Formula, Space group, Case, Method, Remark, Result
zinc-blende AsIn, -, "In-site Fe, charge state 0, 5 unpaired spins, defect concentration 1e20 cm⁻³", HSE06 (partly with r2SCAN force constants) + T-matrix and Boltzmann transport, the same calculation in r2SCAN missed its lab check; leaves out scattering by the defect's spin or reorientation, suppression of the phonon thermal conductivity at room temperature 24 %; increase in inverse thermal conductivity at room temperature 11 m K/kW
wurtzite GaN, #186, "F–F complex (F_i–F_i), charge -1, spin 1/2, about Cs symmetry, nucleus: N with 3 Ga at 1.90 to 1.96 Å, with the most spin", DD-PBE0 on HSE06 geometries, -, isotropic part of the nitrogen-14 hyperfine tensor 29.5 MHz; dipolar hyperfine coupling T of ¹⁴N (A∥ = A_iso + 2T) 39.3 MHz; ¹⁴N nuclear quadrupole coupling constant 3.88 MHz; N↑ − N↓ in the atom's Voronoi cell 0.792 electrons
"P21/c HfO2 with 6.25% Y on the cation sublattice, 1.56% compensating vacancies on the O sublattice and sequential dopant filling of adjacent (010) cation planes (indexed in the polar cell)", -, "no applied stress or strain, modeled with a Hf30Y2O63 cell", HSE06 on r2SCAN+rVV10 geometries, not checked against measurements, computed band gap (counting any defect levels) 5.15 eV
FeB-type PtY, -, "r²SCAN geometry, b < c < a setting", r2SCAN + spin-orbit coupling + Boltzmann transport with a constant mean free path, not checked against measurements, "[ρ(B) − ρ(0)]/ρ(0) (orbital, B ⊥ J, mean of three axes, Bλ = 100 T nm) 1.8 %; [ρ(B) − ρ(0)]/ρ(0) (orbital, B ⊥ J, mean of three axes, Bλ = 1000 T nm) 59 %; longitudinal orbital magnetoresistance Δρ/ρ at Bℓ = 100 T nm, averaged over three axes 0.72 %; longitudinal orbital magnetoresistance Δρ/ρ at Bℓ = 1000 T nm, averaged over three axes 14 %"
gaseous CuCp(thf), -, thf: tetrahydrofuran, PBE0-D3(BJ), -, "shortest Cu-C distance, centre to ligand 1.974 angstrom; r_max(Cu–C), central atom to ligand 2.655 angstrom; distance from the central Cu to the ligand O atom 1.944 angstrom; q(Cu) of the central atom, IAO 0.71 e; QTAIM charge on the central Cu 0.52 e"
decomposition of surface-bound CH3 to surface-bound CH2 and hydrogen adatom on Ru(10-11), -, -, rev-vdW-DF2, -, "d(C–H) at the transition state for the bond being cleaved 1.61 angstrom; transition-state imaginary-mode wavenumber with immobile slab atoms, sign dropped 865 1/cm; total net Bader charge of the adsorbed species in the TS geometry -0.39 e; change in forward activation energy on including zero-point energy -0.12 eV"
CNb2Sn MAX phase, #194, "orientation-averaged, single crystal, diffuse surface scattering (p = 0)", RPBE + a Boltzmann size-effect model, not checked against measurements; its bulk resistivity comes from a calculation that missed its lab check, thin-film resistivity at 295 K and 5 nm thickness 31.3 μΩ·cm; thin-film resistivity at 295 K and 10 nm thickness 25.0 μΩ·cm; thin-film resistivity at 295 K and 20 nm thickness 21.8 μΩ·cm; thin-film resistivity at 295 K and 50 nm thickness 19.9 μΩ·cm
the gas-phase reaction W(OH)6 → W(OH)5 + OH, -, -, CCSD(T)//PBE0-D3(BJ), not checked against measurements, bond dissociation enthalpy (BDE) at 298 K 322.1 kJ mol⁻¹
underdense amorphous InGaZnO4 of density 5.24 g/cm³, -, "O atom (bonded to 1 In, 1 Ga and 1 Zn; 2.56 Å from the defect) at an O vacancy holding one H (charge -1; as H on metal; the missing O was bonded to 1 In, 1 Ga and 1 Zn; nearest metals Zn at 1.5 Å, Ga at 1.9 Å, In at 2.2 Å, Zn at 2.7 Å and In at 3.1 Å)", r2SCAN meta-GGA, "not checked against measurements; a learned potential made the glass; metals trap two of the electrons, and in HSE06 such forms are almost never as stable as charge +1; without the cell's charged background, about 0.2 eV higher per unit of positive charge; with the core hole its sign may differ", "initial-state O 1s core-level shift (CLS) from the mean O binding energy in the defect-free film -0.08 eV; O 1s BE shift (initial state only, same atom, defective minus pristine) -0.06 eV"
WO3, P21/c, Sb on W's site, DD-RSH-CAM, this method missed its lab check on levels, ZPL of the conduction-band-to-defect transition (initial charge state 0) 2.08 eV; lattice relaxation energy for electron capture by the 0 charge state 1.65 eV; avg. phonon energy (e⁻ capture at q = 0) 56 meV; lower limit on the Huang–Rhys factor for electron capture by a center of charge 0 29.3; configuration-coordinate crossing-point barrier for electron capture by the 0 charge state 0.03 eV
a-InGaZnO (In:Ga:Zn = 4:2:3), -, "O atom (bonded to 1 In and 2 Zn; 2.88 Å from the defect) at an O vacancy holding one H (charge -1; as H on metal; the missing O was bonded to 1 In, 1 Ga and 2 Zn; nearest metals In at 1.4 Å, In at 2.1 Å, In at 2.1 Å, Zn at 3.0 Å and Ga at 3.4 Å)", r2SCAN meta-GGA, "not checked against measurements; a learned potential made the glass; metals trap two of the electrons, and in HSE06 such forms are almost never as stable as charge +1; without the cell's charged background, about 0.2 eV higher per unit of positive charge; with the core hole its sign may differ", "initial-state O 1s core-level shift (CLS) from the mean O binding energy in the defect-free film 0.06 eV; O 1s BE shift (initial state only, same atom, defective minus pristine) -0.02 eV"
loss of H⁺ from [Zn(C6H5O2)(H2O)4]⁺ to give [Zn(C6H4O2)(H2O)4] in water, -, "ligand, in any protonation state: catecholate", ωB97M-V/SMD//B3LYP-D4 with 12 explicit outer waters plus a DLPNO-CCSD(T) correction found without them, the same calculation in ωB97M-V/SMD missed its lab check; the method's mean absolute error on like measurements is 1.9 log units, negative base-10 logarithm of the acid dissociation constant at 25 °C 7.7
clean (100) surface of TiN, -, "reaction [C4H9S]* + SiH2I2 → I* + [C4H9S]SiH2I at a full inhibitor layer of butanethiol (bound by BuSH → C4H9S* + ½ H2; 5.6 per nm²), surface cell area 1.78 nm²", optB88-vdW//r2SCAN+rVV10, not checked against measurements; other bonds change too; the reference layer relaxed to a lower form, ΔE_rxn (separated reactants → adsorbed products) -0.02 eV; energy of the separated products relative to the separated reactants 0.76 eV
H-covered Si(100)-p(2×1) with all dimers doubly occupied (one H per dimer Si), -, "C atom (in C5H5Co; bonded to H, 2 C and Co; one of 5 alike) of the adsorbed product of the step Si-H* + CoCp2 → Si-Co(C5H5)* + CpH, adsorbate coverage of 0.85 per nm²", r2SCAN on r2SCAN+rVV10 geometries, the product may have lower forms, net Bader charge of the carbon atom in the ground state -0.24 e; range (max − min) of C 1s shifts over like atoms in the initial-state approximation 0.44 eV
Ir(hfac)(CO)2 adsorbed on Ir(111), -, hfac: hexafluoroacetylacetonate, optB88-vdW//rev-vdW-DF2, the same calculation in rev-vdW-DF2 missed its lab check, "binding energy to the surface (negative if bound) -2.84 eV; formation energy (reference states: Ir(s), CH4(g), H2O(g), HF(g), H2(g)) 10.76 eV"
amorphous SiO2 with 4.1 OH/nm², -, "inhibitor layer of 1,2-ethanedithiol (bound by ethanedithiol → C2H5S2* + H*, opening a bond of the surface), surface cell area 1.45 nm²", r2SCAN+rVV10, this method missed its lab check on layers' densities and losses; one patch of a glass that a learned potential made; sensitive to the site; the slab has a lower form; this layer may not form, "areal density at saturation (limit: no sites left, or further molecules bound more than 1.3 eV less strongly than the first) 3.4 molecules per nm²"
amorphous Al2O3 with 7.2 OH/nm², -, "pivalic acid adsorbed, 1.11 nm² surface unit cell, gas-phase pressure of 10 Pa", transition-state theory on ωB97M-V//r2SCAN+rVV10, not checked against measurements; includes a surface proton's move; one patch of a glass that a learned potential made; the slab has a lower form, "log₁₀ of the equilibrium fractional surface coverage of the undissociated molecule at 250 °C, reactions excluded -0.3"
"OH-containing amorphous SiO2 (OH/Si molar ratio 1/6, cell composition Si36O75H6)", -, "reaction Si-OH + NH3 → Si-NH2 + H2O of one molecule with one Si-OH bond, at one 1.61 Å bond picked as typical, with the attacked Si bonded to 4 O, and the leaving O to 1 H and 1 Si at an angle of 119° to the bond, with the molecule beside it, before it reacts", r2SCAN+rVV10, the glass is a bond-switching model, Si–O distance for the scissile bond (attacked to departing atom) 1.65 angstrom; distance from the molecule-derived N to the attacked Si site 2.07 angstrom; r(N_mol···H_transferred) 1.02 angstrom; distance between the leaving-group oxygen and the transferring hydrogen 2.56 angstrom
"La-doped layered hexagonal Al0.67Sc0.33N (16.7% of cation sites, layers held flat)", -, "-3% biaxial strain relative to the wurtzite phase's (0001) plane, one Al24Sc16La8N48 SQS cell", r2SCAN+rVV10, not checked against measurements, unit-cell parameter a 3.314 angstrom; lattice constant c 5.349 angstrom
the aqueous oxidation of the Ge-Si bond of Ge(GeH3)2(OH)-SiH3 (a cluster model of SiGe) by HO2⁻, -, "3 further explicit waters, etchant at 1 mol/L, multistep oxidation", PBE0-D3(BJ)/SMD//B3LYP-D4, this method missed its lab check; a lower path may exist; ωB97M-V's barriers for Ge and SiGe are far above those from measured etch rates, activation free energy at 25 °C (largest rise from the reactants or any earlier minimum) 27.8 kJ mol⁻¹; log10(k_Eyring/s⁻¹) per bond at 25 °C with 1 mol/L etchant 7.9
gaseous CH3CHNC(CH3)NC(CH2)CH3, -, 10 Pa diluted in 100 Pa N2, unimolecular rate theory on CCSD(T)//PBE0-D3(BJ), the same calculation in ωB97M-V missed its lab check on main-group rates; faster routes may be missing, "lg(k_upper / s⁻¹) at 100 °C, one-step unimolecular decomposition, sum over channels -25.3; lg(k_upper / s⁻¹) at 200 °C, one-step unimolecular decomposition, sum over channels -15.7; lg(k_upper / s⁻¹) at 300 °C, one-step unimolecular decomposition, sum over channels -9.4; lg(k_upper / s⁻¹) at 400 °C, one-step unimolecular decomposition, sum over channels -5.0; temperature at which the upper bound on the total single-step unimolecular decomposition rate constant reaches 0.01 s⁻¹ 490 °C"
gas-phase DEA reaction ZnCl(OSiH3) + e⁻ → Zn(OSiH3) + Cl⁻, -, -, PBE0-D3(BJ)//ωB97X-D3(BJ), not checked against measurements, thermochemical threshold Eth(0 K) 0.88 eV
a-InGaZnO (In:Ga:Zn = 3:1:2), -, "O atom (bonded to 2 In and 2 Zn; 3.56 Å from the defect) at an O vacancy holding two H (charge +2; as one H on metal and a hydroxyl; the missing O was bonded to 4 In; nearest metals In at 2.0 Å, In at 2.2 Å, In at 2.3 Å, In at 2.5 Å and Ga at 3.5 Å)", r2SCAN meta-GGA, such values missed their lab check; a learned potential made the glass; includes a lasting rearrangement of the glass, ¹⁷O quadrupolar coupling constant C_Q 2.05 MHz; quadrupolar asymmetry 0.30
an intermediate of the gas-phase ligand exchange AlCl3 + AlH3 → AlHCl2 + AlH2Cl, -, "singlet, with both the old and the new bonds", PBE0-D3(BJ)//ωB97X-D3(BJ), not checked against measurements, relative enthalpy ΔH at 298 K (isolated reactants taken as zero) -143.0 kJ mol⁻¹
bare RuAl (110) substrate, -, "Cl atom (bonded to Mo, and to Ru of the surface) of intact adsorbed MoOCl4, adsorbate coverage of 1.00 per nm²", r2SCAN on r2SCAN+rVV10 geometries, "at best metastable, as a reacted form is lower", "net Bader charge of the chlorine atom in the ground state -0.52 e; q_Bader(Cl) with the core hole (hole charge included) -0.04 e; screening electrons gained by the adsorbate with the core hole (Bader count, which overstates charge transfer) 0.71"
BPSG with an atomic ratio B:P:Si = 3:2:14 (modeled as Si28B6P4O75), -, "reaction P-O + H2 → P-H + H-O of one molecule with one P-O bond, encounter complex before reaction at one bond taken as typical, 1.56 Å long, attacked P 4-fold coordinated by O, leaving O attached to 1 P and 1 Si at 147° from the bond", r2SCAN+rVV10, the glass is a bond-switching model, P–O distance for the scissile bond (attacked to departing atom) 1.56 angstrom; distance of the molecule's attacking hydrogen atom from the attacked phosphorus atom 3.88 angstrom; d(H_attacking–H_transferred) 0.75 angstrom; distance between the leaving-group oxygen and the transferring hydrogen 4.93 angstrom
Pd2Si, #189, "N bound to the Pd vacancy, the lowest of the inequivalent Pd sites, N next to 2 Si, including the vacancy's formation, N taken from NH3 with release of H2, removed Pd referred to the pure element", r2SCAN meta-GGA, not checked against measurements, solution energy without ZPE correction 3.91 eV; solution energy E_sol including zero-point energy 3.47 eV
Cl-covered Si(001)-2×1, -, "reaction GeH2(g) + Cl* → GeH2Cl* (insertion in a surface bond) at a surface Ge atom next to Ge, 2.36 nm² cell", r2SCAN+rVV10, not checked against measurements; a barrierless path may exist, activation barrier relative to the adsorbed state 0.04 eV; apparent barrier referenced to separated reactants -0.55 eV; activation energy for the back reaction 1.80 eV; overall kinetic barrier (largest cumulative energy climb between any state and a later one) 0.04 eV
ion-pair production in the gas phase (e + VOBr2 → VOBr⁺ + Br⁻ + e), -, -, CCSD(T)//ωB97X-D3(BJ), not checked against measurements; some of this molecule's thresholds have a large triples correction, thermochemical threshold Eth(0 K) 8.91 eV
SiH3OCH(CH3)2 adsorbed on C49 TiSi2(021) with Si termination (a < c < b setting), -, -, rev-vdW-DF2, -, "shortest O-Si distance (adsorbate O, surface Si) 2.08 angstrom; C-C bond length of the adsorbed species 1.51 angstrom; r(C–O) within the adsorbate 1.49 angstrom; r(O–Si) within the adsorbate 1.71 angstrom; longest silicon-hydrogen bond length in the adsorbate 1.49 angstrom"
distorted form of the adsorbate-free c-TaN(100) surface, -, "Si atom (bonded to 2 C and 2 N, and to N of the surface) of intact adsorbed SiMe2(NMe2)2, adsorbate coverage of 0.65 per nm²", r2SCAN+rVV10, "the thin slab distorts; the surface is metastable, as it has a lower form; partly dissociated, with a bond stretched by over 18%", shortest Si–C bond length 1.89 angstrom; Si-C bond length (max) 1.90 angstrom; r(Si-N) 2.06 angstrom; interatomic distance of the Si-N bond (adsorbate to substrate) 1.78 angstrom; height above the topmost non-hydrogen atom of the adsorbate-free surface 2.0 angstrom
one Li atom on free-standing monolayer 1H-TaS2 with one Ta vacancy, -, -, rev-vdW-DF2, not checked against measurements, "permeation barrier across the sheet, referenced to the lowest-energy site 0.61 eV"